First-principles data

crystal & space group & theory & volume [Å³ per atom] \\
\hline
GaAlAsBi & R3m & r²SCAN & 27.3 \\
CaAgGe & P63/mmc & MACE-MPA-0 (machine-learned potential) & 22.5 \\